C dangling bond (backed by three Si, a C adatom over a second-layer C) near the interface of SiO2 on the polar faces of 4H-SiC, 0.5 Å into the amorphous SiO2 from interface 1, the Si face, (0001), of 4H-SiC against SiO2, total charge 0, reaction: C• + H2 → C-H + H
functional: LC-ωPBE
remark: one path at one site in one model; the released atom ends up bonded, not free; the same calculation in HSE06 missed its lab check
EIS relative to neutral DB + H2(g): 0.11 eV
ETS relative to neutral DB + H2(g): 0.78 eV
energy of the reaction-path end point relative to the neutral dangling bond and H2 at infinite separation: -2.30 eV
reaction energy at infinite separation of reactants and products: -0.19 eV